formula  symmetry  case  expt.  theory  remark  result
gas-phase protonolysis TS for RuOF4 + HCl → RuOClF3 + HF  -  singlet-state reaction  -  ωB97X-D3(BJ)  -  imaginary-mode wavenumber (magnitude) 571 1/cm; q_Hirshfeld (first reactant fragment) -0.10 e
an adlayer of OH on N-terminated ε-TaN(10-11)  -  1.12 nm² cell  -  r2SCAN+rVV10//rev-vdW-DF2  not checked against measurements; the surface itself rearranges; at best metastable in rev-vdW-DF2; a forced packing, past saturation  average formation energy per adsorbed species at 14.3 per square nanometre, relative to H2O and H2 in the gas phase -1.03 eV
bare (110) face of tungsten  -  reaction Ru(EtCp)2 → C14H17Ru* + H* (by C-H scission; Ru(EtCp)2 = bis(ethylcyclopentadienyl)ruthenium), 1.13 nm² periodic slab model  -  RPBE//r2SCAN+rVV10  not checked against measurements  adsorbed-product state energy with respect to the isolated reactants -1.50 eV
GaMe3 adsorbed on 4H-SiC(0001), with one OH on each top Si atom  -  molecular adsorption, coverage 1.02 nm⁻²  -  r2SCAN+rVV10  not checked against measurements; an idealized termination  adsorption energy (negative if bound) -0.58 eV
PtSi  Pnma  (100) surface, outer planes as cut: Pt/Pt/Si/Si at depths of 0.0/0.1/1.0/1.9 Å, axes: 5.7 × 3.6 × 6.0 Å  PtSi (Pnma): work function 4.97 eV  rev-vdW-DF2  not checked against measurements  vacuum work function 5.45 eV
surface reaction SiH2CH2CHCH2* → SiHCH2CHCH2* + H* on the Si-terminated MnP-type RhSi(011) surface (axes b < a < c)  -  -  -  r2SCAN+rVV10//rev-vdW-DF2  the same calculation in rev-vdW-DF2 missed its lab check; no saddle was found on the path  ΔE_max of the proposed path vs. adsorbed reactant 0.47 eV
a shorted capacitor of tetragonal (P4mm) KNbO3 (001) between Ag(001) electrodes  -  16 cation planes thick, ending in NbO2 below and KO above, fcc Ag strained to fit the film, abrupt single-domain model, polarized toward the top interface, reached by spontaneous reversal from the opposite polarity, at the interface that the polarization points toward  -  r2SCAN+rVV10  not checked against measurements  areal number density of film K to electrode Ag contacts 31.7 per nm²; shortest contact distance between film K and electrode Ag atoms 3.05 Å; average length of interfacial contacts between K atoms of the film and Ag atoms of the electrode 3.75 Å
Ti(NMe2)4 adsorbed on amorphous InGaZnO4 with 6.9 OH per nm²  -  coverage 0.86 per nm², intact  -  RPBE-D3//r2SCAN+rVV10  not checked against measurements; one small patch, and a learned potential made the glass; the surface is metastable, as it has a lower form  adsorption energy (negative if bound) -2.02 eV
gas-phase dissociative ionization e⁻ + Sn(iPr) → Sn + iPr⁺ + 2 e⁻  -  -  -  CCSD(T)//ωB97X-D3(BJ)  not checked against measurements; an atom's spin-orbit lowering may be too small  thermochemical threshold at 0 K 9.30 eV
barium-doped HfO2 in the polar Pca2_1 phase, Ba on 3.12% of cation sites with compensating V_O on 1.56% of O sites  -  biaxially strained (+3%) (001) film, one Hf31BaO63 special quasi-random supercell, monodomain state, direction 1 the long axis and direction 3 the polar axis, with P measured from fluorite  -  PBEsol  not checked against measurements  piezoelectric modulus e33 -3.34 C m⁻²; piezoelectric modulus e31 -6.00 C m⁻²; piezoelectric modulus e32 -3.30 C m⁻²; piezoelectric modulus e15 -0.98 C m⁻²; piezoelectric modulus e24 0.06 C m⁻²
amorphous In-Ga-Zn oxide (In:Ga:Zn = 5:1:6)  -  O atom (neighbours Ga at 1.85 Å (which has 4 O), Zn at 1.94 Å (4 O), Zn at 1.99 Å (5 O)), defect-free, quenched sample 2, 1 eV broadening, energy scale calibrated to ZnO's measured peak  -  r2SCAN with half a core hole  not checked against measurements; a learned potential made the glass  absolute height of the 1st of 2 peaks in the oxygen K-edge absorption spectrum 1.41 Mb; maximum cross-section σ_max of O K-edge absorption peak 2 of 2 0.93 Mb
2H-AlN  -  Si_i, ground-state configuration along the migration path  -  r2SCAN  depends on the cell's size; a rival form or path lies close; not checked against measurements  lowest eigenvalue of the elastic dipole tensor in charge state +4, with the Fermi level at the VBM (positive for lattice expansion) -2.9 eV; median eigenvalue of P_ij for q = +4 and E_F = E_v (positive = lattice expansion) -0.8 eV; largest principal value of the elastic dipole tensor in charge state +4 with the Fermi level at the VBM (positive for lattice expansion) 30.6 eV
unsupported ultrathin film of rutile-phase TiO2 (P42/mnm) consisting of 4 cation planes parallel to (110)  -  2×1 lateral supercell (A = 38 Å²), top and bottom surfaces each carrying 5 H2O  -  PBEsol on r2SCAN+rVV10 geometries  not checked against measurements; some molecules are loosely bound and turn easily; sensitive to the arrangement of H  size of the vacuum-level shift from one face to the other 0.00 eV
SiO2(101) surface (α-cristobalite) bearing 4.9 OH/nm² as single silanols  -  reaction O-Hf(C5H5)(NMe2)2* + iPrOH → O-Hf(C5H5)(NMe2)(OiPr)* + HNMe2 (co-reactant's ligand exchange; following O-H* + HfCp(NMe2)3 → O-Hf(C5H5)(NMe2)2* + HNMe2; the grafted Hf is bonded to one O of the surface), 1.63 nm² simulation cell  -  HSE06-D3(BJ)//r2SCAN+rVV10  not checked against measurements; other bonds change too  reaction energy with both reactants and products at infinite separation -0.83 eV; reaction energy from separated reactants to adsorbed products, before desorption -1.10 eV; energy of desorption of the gaseous product 0.28 eV
the reaction NiCl* → Ni* + Cl* on Ni/Si-terminated NiSi(111)  -  -  -  harmonic transition-state theory on rev-vdW-DF2  this method missed its lab check on barriers; the saddle has no imaginary mode on a rigid slab; the surface itself rearranges; the barrier may be too low, as DFT didn't follow the whole path  log10(k_f/s⁻¹) at 200 °C 5.0; log10(k_f/s⁻¹) at 300 °C 6.3; log10(k_f/s⁻¹) at 400 °C 7.2; log10 of the reverse rate constant in s⁻¹ at 300 °C, per site at unit coverages 4.9
Al(N(CH3)2)(iPr-amd) adsorbed on Al/Ni-terminated NiAl(110)  -  iPr-amd: N,N'-diisopropylacetamidinate  -  optB88-vdW//rev-vdW-DF2  the same calculation in rev-vdW-DF2 missed its lab check  E_f (vs. Al(s), CH4(g), NH3(g), H2(g)) 4.59 eV
charge-compensated Y/Ga co-doped polar orthorhombic ZrO2 (Pca2_1) with Y on 6.25% and Ga on 6.25% of cation sites and vacancies on 3.12% of O sites  -  zero pressure, one Zr28Y2Ga2O62 SQS  -  HSE06  not checked against measurements; the polar phase is strongly distorted  unit-cell edge length a 5.255 Å; b lattice parameter 5.077 Å; unit-cell dimension along the c axis 5.093 Å
Mo  Im-3m  Pd on Mo's site at the top of the slip by 1/2[1-11] on (110)  -  r2SCAN  not checked against measurements  E_seg at the site nearest the fault plane, negative for binding -0.933 eV; change in fault energy per 1% of sites, estimated for a dilute random solid solution -50.6 mJ/m²
Si32P4O74 model of phosphosilicate glass with one phosphorus atom per eight silicon atoms  -  reaction P=O + HF → P(F)-OH of one molecule with one P=O bond, at one 1.45 Å bond picked as typical, with the attacked P bonded to O at 1.45, O at 1.57, O at 1.57 and O at 1.58 Å, and the double bond's O to 1 P, before the molecule comes  -  r2SCAN+rVV10  the glass is a bond-switching model  net Bader charge of the phosphorus atom under attack 3.76 e; Bader charge of the double-bond O -1.47 e
short-circuited WN(0001)/Pca2_1-Hf0.5Zr0.5O2(111)/WN(0001) heterostructure with each electrode terminated by its N plane  -  6-cation-plane slab with ordered cations, WN in the NiAs structure epitaxially strained to the slab, atomically abrupt contacts, no domain walls, zero of polarization at cubic fluorite  -  RPBE on r2SCAN+rVV10 geometries  the same calculation in HSE06 missed its lab check; an electrode reconstructed  electron barrier Φ_e at the interface with negative bound polarization charge 1.55 eV; n-type Schottky barrier with polarisation pointing towards the interface 2.12 eV; hole Schottky barrier height with polarization pointing away from the interface 2.58 eV; hole Schottky barrier height with polarization pointing toward the interface 2.02 eV
the gas-phase dissociative electron attachment e⁻ + Bi(OH)2 → Bi(OH)⁻ + OH  -  -  -  ωB97M-V//ωB97X-D3(BJ)  not checked against measurements  thermochemical threshold at 0 K 1.54 eV
Si(GeH3)(OH)2–GeH3 + H2O (aqueous Si–Ge cleavage assisted by HF, SiGe cluster model)  -  microsolvated by 3 extra waters, 1 mol/L etchant, associative route, not the most favorable path found  -  LC-ωPBE-D3(BJ)/SMD//B3LYP-D4  this method missed its lab check; ωB97M-V's barriers for Ge and SiGe are far above those from measured etch rates  Gibbs energy of activation at 25 °C taken as the largest increase from the reactants or any preceding minimum 105.6 kJ/mol
polar orthorhombic (Pca21) Hf0.5Zr0.5O2 with Ge on 18.8% of the cation sites  -  stress-free, one quasi-random Hf13Zr13Ge6O64 cell, uniform polarization reversal with oxygen crossing the cation planes, through Pbcm  -  HSE06 on r2SCAN+rVV10 geometries  the polar phase is strongly distorted  theoretical electronic band gap (at the transition state) 4.68 eV
single Ru atom on freestanding pristine monolayer GaS  -  as adsorbed, periodic sheet model with 64 atoms  -  HSE06+rVV10 on r2SCAN+rVV10 geometries  -  E_HOMO vs. vacuum level on the side with the atom -4.83 eV; energy of the lowest unoccupied state referenced to the atom-side vacuum level -3.47 eV